First-principles data

Calculations on the Cl–Cl complex (Cl_O–Cl_O) in cuprite (red copper oxide) (charge -2, atom: Cl with 4 Cu at 2.17 to 2.54 Å and 1 O at 2.77 Å, part of the defect) with PBEsol ΔSCF on r²SCAN geometries (remark: such values missed their lab check, which had only other elements) yield a core-level Cl 2p binding-energy shift (relative to Cl on O's site at charge +1) of -3.92 eV.